Computed values

NiSc2Ge6 (Cmmm, No. 65), elements: metals by r2SCAN → energy of the cheapest swap of two unlike atoms 2.22 eV